First-principles data

gas-phase dissociative ionization e⁻ + n-C3F7OCH3 → CF3CF2CF2OCH2⁺ + H + 2 e⁻, parent molecule: heptafluoropropyl methyl ether by PBE0-D3(BJ)//ωB97X-D3(BJ) → 0 K thermochemical limit for the reaction 12.23 eV
gas-phase ion-pair formation e⁻ + tBuCl → CH3CCl(CH2)CH3⁺ (rearranged) + H⁻ + e⁻, parent molecule: tert-butyl chloride by B2GP-PLYP-D3(BJ)//ωB97X-D3(BJ) (remark: not checked against measurements) → 0 K thermochemical limit for the reaction 10.69 eV
P(OH)⁻ + OH channel of dissociative attachment to P(OH)$_{2}$ in the gas phase by ωB97M-V//ωB97X-D3(BJ) (remark: not checked against measurements) → 0 K thermochemical limit for the reaction 3.52 eV
dissociative (e,2e) reaction of gas-phase PO$_{2}$I leading to neutral POI and the O⁺ ion by B2GP-PLYP-D3(BJ)//ωB97X-D3(BJ) (remark: not checked against measurements) → 0 K thermochemical limit for the reaction 18.61 eV
gas-phase ion-pair formation e⁻ + ZnHEt → ZnH⁻ + C2H5⁺ + e⁻ by PBE0-D3(BJ)//ωB97X-D3(BJ) (remark: not checked against measurements) → 0 K thermochemical limit for the reaction 10.11 eV
the gas-phase dissociative ionization e⁻ + NbH5 → NbH4⁺ (rearranged) + H + 2 e⁻ by ωB97M-V//ωB97X-D3(BJ) (remark: not checked against measurements) → 0 K thermochemical limit for the reaction 10.02 eV
gas-phase ion-pair formation e⁻ + WCl5(NEtMe) → WCl5⁻ + NEtMe⁺ (rearranged) + e⁻ by r²SCAN-D4//ωB97X-D3(BJ) (remark: not checked against measurements) → 0 K thermochemical limit for the reaction 4.46 eV
gas-phase negative ion formation via e⁻ + SiCl$_{3}$(NH$_{2}$) → SiCl$_{2}$(NH$_{2}$)⁻ + Cl by ωB97M-V//ωB97X-D3(BJ) (remark: not checked against measurements) → 0 K thermochemical limit for the reaction 2.49 eV
the gas-phase dissociative ionization e⁻ + IrO(OH) → IrO + OH⁺ + 2 e⁻ by ωB97M-V//ωB97X-D3(BJ) (remark: not checked against measurements; unsure, as CCSD(T) disagrees; a ground state's spin is unsure) → 0 K thermochemical limit for the reaction 17.35 eV
reaction ZnCl$_{2}$(NH$_{3}$)(g) + e⁻ → ZnCl$_{2}$⁺(g) + NH$_{3}$(g) + 2e⁻ by PBE0-D3(BJ)//ωB97X-D3(BJ) (remark: not checked against measurements) → 0 K thermochemical limit for the reaction 12.30 eV
gas-phase dissociative electron attachment e⁻ + MoCl2(NMe2) → MoCl2⁻ + NMe2 by ωB97M-V//ωB97X-D3(BJ) (remark: not checked against measurements) → 0 K thermochemical limit for the reaction 0.96 eV
the gas-phase dissociative ionization e⁻ + ZrHCl → ZrCl + H⁺ + 2 e⁻ by PBE0-D3(BJ)//ωB97X-D3(BJ) (remark: not checked against measurements; a ground state's spin is unsure) → 0 K thermochemical limit for the reaction 16.59 eV